Calculated properties

1. Zr2Sn3Se10 in C2/m, neutral Sn vacancy (site 2 of 2), 30-atom cell: r2SCAN+D3(BJ) (remark: doubtful: the cell, or its vacuum, may be too small for this result) mean radial shift ⟨Δr⟩ of the defect's first neighbours (negative if inward) -0.102 Å, displacement d_max of the most displaced host atom 1.662 Å
2. AgCu8In3 in Cm, neutral In vacancy (next to 1 Ag, 12 Cu and 3 In), 36-atom cell: DFT-r2SCAN mean radial shift ⟨Δr⟩ of the defect's first neighbours (negative if inward) -0.053 Å, displacement d_max of the most displaced host atom 0.368 Å
3. CaMg8Cu4 in C2/m, neutral vacant copper site (VCu), simulation box of 26 atoms: DFT-r2SCAN mean radial shift ⟨Δr⟩ of the defect's first neighbours (negative if inward) 0.033 Å, displacement d_max of the most displaced host atom 0.110 Å
4. Pd2CuSn in P4/mmm, neutral tin-on-palladium antisite (SnPd), simulation box of 32 atoms: DFT-r2SCAN mean radial shift ⟨Δr⟩ of the defect's first neighbours (negative if inward) 0.041 Å, displacement d_max of the most displaced host atom 0.198 Å
5. HfPo in P63/mmc, neutral Hf vacancy, 36-atom cell: DFT-r2SCAN mean radial shift ⟨Δr⟩ of the defect's first neighbours (negative if inward) -0.256 Å, displacement d_max of the most displaced host atom 0.429 Å
6. Nb15In in Pm-3m, neutral indium-on-niobium antisite (InNb) (site 3 of 4), simulation box of 32 atoms: DFT-r2SCAN mean radial shift ⟨Δr⟩ of the defect's first neighbours (negative if inward) 0.077 Å, displacement d_max of the most displaced host atom 0.078 Å
7. Ba2CuZn3Sn4 in P-4m2, neutral vacant zinc site (VZn) (5-fold site), simulation box of 30 atoms: DFT-r2SCAN mean radial shift ⟨Δr⟩ of the defect's first neighbours (negative if inward) -0.054 Å, displacement d_max of the most displaced host atom 0.093 Å
8. Hf2TaIr in P4/mmm, neutral vacant iridium site (VIr), simulation box of 32 atoms: DFT-r2SCAN mean radial shift ⟨Δr⟩ of the defect's first neighbours (negative if inward) -0.051 Å, displacement d_max of the most displaced host atom 0.051 Å
9. MgPt3 in I4/mmm, neutral Pt-on-Mg antisite, 32-atom cell: DFT-r2SCAN mean radial shift ⟨Δr⟩ of the defect's first neighbours (negative if inward) 0.006 Å, displacement d_max of the most displaced host atom 0.034 Å
10. NiCuAl2 in Cm, neutral vacant aluminum site (VAl) (next to 9 Al and 3 Ni), simulation box of 36 atoms: DFT-r2SCAN mean radial shift ⟨Δr⟩ of the defect's first neighbours (negative if inward) -0.040 Å, displacement d_max of the most displaced host atom 0.092 Å
11. ordered CdSe0.5Te0.5 in Pmm2, neutral vacant cadmium site (VCd) (site 3 of 6), simulation box of 24 atoms: DFT-r2SCAN (remark: doubtful: the cell, or its vacuum, may be too small for this result) mean radial shift ⟨Δr⟩ of the defect's first neighbours (negative if inward) -0.424 Å, displacement d_max of the most displaced host atom 1.193 Å
12. V6AlGe in Pm-3, neutral vacant germanium site (Va_Ge), simulation box of 32 atoms: DFT-r2SCAN mean radial shift ⟨Δr⟩ of the defect's first neighbours (negative if inward) 0.016 Å, displacement d_max of the most displaced host atom 0.021 Å